First-principles data

crystal & symmetry & case & method & result & expt. \\
\hline
Y3RuIn & Pm-3m & - & r2SCAN & theoretical density 5.44 g cm⁻³; decomposition energy (negative if stable) 226 meV/atom; cohesive energy of the solid 4.46 eV atom⁻¹; D(E$_{F}$) 0.65 per eV per atom & - \\
Tl4SI2 & Pbam & (041) surface & r2SCAN+rVV10 & surface energy 0.20 J/m^2 & - \\
tetragonal spinel CuCr$_{2}$O$_{4}$ & - & - & r2SCANh & magnetization M 0.00 μ_B/atom & saturation moment per atom 0.071 μB (tetragonal spinel (c/a < 1), approximate) \\
tetragonal LuPaO$_{4}$ & P4/mmm, No. 123 & - & r2SCAN & cell volume per atom 12.5 Å3/atom & - \\
monazite lanthanum chromate(V) & - & (0 1 0) surface & r2SCAN & surface energy 0.58 J/m^2 & - \\
triclinic MnAl$_{3}$ & P$\bar{1}$, No. 2 & - & r2SCAN & theoretical density 3.75 g cm⁻³; decomposition energy (negative if stable) 90 meV/atom; cohesive energy of the solid 3.63 eV atom⁻¹; D(E$_{F}$) 0.35 per eV per atom & MnAl3 (phase not stated): density 3.896 g/cm³ (X-ray) \\
monoclinic Fe$_{4}$Ti$_{2}$O$_{9}$ & Cc, No. 9 & - & HSE06 & computed band-gap energy 1.10 eV & - \\
orthorhombic SrCuO$_{2}$ & Cmcm, No. 63 & - & r2SCAN+U+rVV10 & G 49 GPa; modulus of elasticity in tension 127 GPa & - \\
rhombohedral CuFeO$_{3}$(01$\bar{1}$5) & R$\bar{3}$, No. 148 & - & r2SCAN & surface energy 1.09 J/m^2 & - \\
orthorhombic TiNbAs & Pnma, No. 62 & - & r2SCAN & formation energy from the elements -0.81 eV atom⁻¹ & - \\
Ca(SH)2 & P-3m1 & (0001) surface & r2SCAN & surface energy 0.06 J/m^2 & - \\
AlAsSe3 & Cmc21 & - & G0W0 with spin-orbit coupling & computed band-gap energy 1.52 eV & - \\
hexagonal Ba$_{2}$NiZn & P6$_{3}$/mmc, No. 194 & - & r2SCAN+rVV10 & B$_{0}$ 19 GPa & - \\
hexagonal Nb$_{2}$V$_{3}$Si & P6$_{3}$/mmc, No. 194 & - & r2SCAN & G 78 GPa; modulus of elasticity in tension 207 GPa & - \\
tetragonal Ba$_{3}$Hf$_{2}$O$_{7}$ & I4/mmm, No. 139 & - & SCAN & cell volume per atom 15.7 Å3/atom & - \\
Al5O3N3 & Pmm2 & - & r2SCAN & B$_{0}$ 134 GPa & - \\
orthorhombic Cu$_{8}$Ag & Immm, No. 71 & - & r2SCAN & cell volume per atom 12.1 Å3/atom & - \\
orthorhombic BaMg$_{2}$O$_{3}$ & Immm, No. 71 & - & r2SCAN & formation energy from the elements -2.85 eV atom⁻¹ & - \\
rhombohedral Ca$_{2}$Pd$_{3}$Cu(01$\bar{1}$5) & R$\bar{3}$m, No. 166 & - & r2SCAN & surface energy 1.18 J/m^2 & - \\
trigonal CdPdTeO$_{6}$ & P$\bar{3}$1c, No. 163 & - & r2SCAN+rVV10 & computed band-gap energy 2.03 eV & - \\
rhombohedral Pb$_{4}$Bi$_{2}$Te$_{7}$ & R$\bar{3}$m, No. 166 & - & r2SCAN & computed band-gap energy 0.94 eV & - \\
Fe3Co4Ge & P4/mmm & - & PBEsol+DMFT at 600 K with a fixed double counting & magnetic-ion contribution to the states at the poorer edge of the DMFT gap (0 if there is no gap or a wide band sets it) 0.00 %; DMFT average long-lived local moment per Fe atom 2.51 μ_B & - \\
hexagonal Sc$_{2}$Mn$_{3}$Cu$_{9}$As$_{7}$ & P$\bar{6}$, No. 174 & - & PBEsol+DMFT at 600 K with a fixed double counting, paramagnetic & DMFT gap in the paramagnetic phase 0.0 eV; maximum DMFT instantaneous local moment √⟨m_z²⟩ 3.86 μ_B; largest long-lived local moment along one axis in paramagnetic DMFT 3.75 μ_B & - \\
triclinic AgSnF$_{6}$ & P$\bar{1}$, No. 2 & - & HSE06 & computed minimum vertical gap between the valence and conduction bands 2.97 eV; computed band gap including spin-orbit coupling 2.87 eV & - \\